Computed values

Q: What does HSE06 give for the point defect N_O in tetragonal rutile SnO2 (μ_tot(q = 0) = 1 μB, μ_tot(q = -1) = 0 μB) (remark: such barriers missed their lab check, and real ones can be far lower)?
A: The classical electron capture barrier at charge 0 from the configuration coordinate diagram is 0.10 eV, the Marcus electron-capture barrier, q = 0 is 0.10 eV, the classical h⁺ capture barrier (CCD curve crossing, q_initial = -1) is 0.56 eV and the Marcus activation energy for hole capture by the defect in charge state -1 is 0.51 eV.

Q: What does r2SCAN give for the point defect Be_B in h-BN [P63/mmc] (μ_tot(q = 0) = 1 μB, μ_tot(q = -1) = 0 μB) (remark: from an extrapolated curve; such barriers missed their lab check, and real ones can be far lower)?
A: The classical h⁺ capture barrier (CCD curve crossing, q_initial = -1) is 0.15 eV.

Q: What does DD-r²SCAN give for As on O's site in bixbyite In2O3 [Ia-3] (net spin 1 μB at charge +4 and 0 μB at charge +3) (remark: it has rearranged away from the named sites; one charge is never the lowest (negative U); from an extrapolated curve; such barriers missed their lab check, and real ones can be far lower)?
A: The classical electron capture barrier at charge +4 from the configuration coordinate diagram is 0.09 eV.

Task: estimate the HISS result for the (Ge_Si + Zn_Si) complex in diamond cubic Si (μ_tot(q = 0) = 2 μB, μ_tot(q = -1) = 1 μB) (remark: the spin is unsure; from an extrapolated curve; such barriers missed their lab check, and real ones can be far lower).
Answer: classical electron capture barrier at charge 0 from the configuration coordinate diagram 0.84 eV and classical h⁺ capture barrier (CCD curve crossing, q_initial = -1) 0.19 eV

Q: What does DD-r²SCAN give for the point defect Re_Cd in zinc-blende CdTe (overall spin moment 0 μB when the defect charge is +1, 1 μB when it is 0, metastable arrangement when it is 0) (remark: a lower electronic state was found; from an extrapolated curve; such barriers missed their lab check, and real ones can be far lower)?
A: The classical electron capture barrier at charge +1 from the configuration coordinate diagram is 0.04 eV.

Q: What does r2SCAN give for the (Fe_Ga + Zn_Ga) complex in hexagonal GaN (overall spin moment 4 μB when the defect charge is 0, 5 μB when it is -1, metastable arrangement when it is 0) (remark: from an extrapolated curve; such barriers missed their lab check, and real ones can be far lower)?
A: The classical h⁺ capture barrier (CCD curve crossing, q_initial = -1) is 0.07 eV.

Q: What does r2SCAN give for the (La_Zr + V_O) complex in HfZrO4 [Pc] (1Hf+2Zr-coordinated O site (mean 2.11 Å), net spin polarization 1 μB in the +2 charge state and 0 μB in the +1 charge state) (remark: one charge would lose its carrier to a band; from an extrapolated curve; such barriers missed their lab check, and real ones can be far lower)?
A: The classical electron capture barrier at charge +2 from the configuration coordinate diagram is 1.95 eV.

Task: estimate the HSE06 result for Sb on N's site in wurtzite AlN [P63mc] (net spin 1 μB at charge +5 and 0 μB at charge +4, in a metastable form at charge +4) (remark: one charge is never the lowest (negative U); the spin is unsure; an unsure charge correction; such barriers missed their lab check, and real ones can be far lower).
Answer: classical h⁺ capture barrier (CCD curve crossing, q_initial = +4) 0.03 eV and Marcus activation energy for hole capture by the defect in charge state +4 0.02 eV

Task: estimate the HISS result for the (H_i + O_i) complex in monoclinic Ga2O3 (overall spin moment 1 μB when the defect charge is 0, 0 μB when it is -1, metastable arrangement when it is 0) (remark: one charge is never the lowest (negative U); such barriers missed their lab check, and real ones can be far lower).
Answer: classical electron capture barrier at charge 0 from the configuration coordinate diagram 0.04 eV and Marcus electron-capture barrier, q = 0 0.10 eV

Task: estimate the HSE06 result for the point defect B_i in cubic diamond (C) (overall spin moment 0 μB when the defect charge is -1, 1 μB when it is -2, metastable arrangement when it is -1) (remark: the same atoms are lower as another defect; such barriers missed their lab check, and real ones can be far lower).
Answer: classical electron capture barrier at charge -1 from the configuration coordinate diagram 0.00 eV and Marcus electron-capture barrier, q = -1 0.00 eV

Task: estimate the HISS result for the point defect V_S in 2H-MoS2 [P63/mmc] (μ_tot(q = 0) = 0 μB, μ_tot(q = -1) = 1 μB) (remark: may be a broken-symmetry spin state; from an extrapolated curve; such barriers missed their lab check, and real ones can be far lower).
Answer: classical electron capture barrier at charge 0 from the configuration coordinate diagram 1.15 eV

Q: What does DD-r²SCAN give for the point defect C_Si in β-Si3N4 (μ_tot(q = -2) = 0 μB, μ_tot(q = -3) = 1 μB) (remark: one charge is never the lowest (negative U); one vibration describes it poorly; the carrier changes its orbital on the way; from an extrapolated curve; such barriers missed their lab check, and real ones can be far lower)?
A: The classical electron capture barrier at charge -2 from the configuration coordinate diagram is 0.76 eV and the Marcus electron-capture barrier, q = -2 is 0.19 eV.

Task: estimate the HSE06 result for the point defect Re_Ti in rutile TiO2 (μ_tot(q = +3) = 0 μB, μ_tot(q = +2) = 1 μB) (remark: depends on the cell's size; the host also self-traps holes; such barriers missed their lab check, and real ones can be far lower).
Answer: classical h⁺ capture barrier (CCD curve crossing, q_initial = +2) 0.20 eV and Marcus activation energy for hole capture by the defect in charge state +2 0.21 eV

Task: estimate the DD-r²SCAN result for the point defect C_O in m-ZrO2 (on O bonded to 3 Zr at 2.09 Å on average, magnetization 1 μB per cell at charge +1 and 0 μB per cell at charge 0, not the lowest-energy form at charge 0) (remark: one charge is never the lowest (negative U); the host also self-traps holes; such barriers missed their lab check, and real ones can be far lower).
Answer: classical h⁺ capture barrier (CCD curve crossing, q_initial = 0) 1.95 eV and Marcus activation energy for hole capture by the defect in charge state 0 1.91 eV

Q: What does HSE06 give for the point defect V_O in quartz-type GeO2 (overall spin moment 1 μB when the defect charge is +1, 0 μB when it is 0, metastable arrangement when it is +1) (remark: one charge is never the lowest (negative U); from an extrapolated curve; such barriers missed their lab check, and real ones can be far lower)?
A: The classical electron capture barrier at charge +1 from the configuration coordinate diagram is 0.86 eV.

Task: estimate the HSE06 result for Al on Si's site next to a vacancy of C in 4H-SiC [P63mc] (on the hexagonal site of C and the quasi-cubic site of Si, net spin 0 μB at charge +1 and 1 μB at charge 0, in a metastable form at charge +1) (remark: from an extrapolated curve; such barriers missed their lab check, and real ones can be far lower).
Answer: classical electron capture barrier at charge +1 from the configuration coordinate diagram 0.59 eV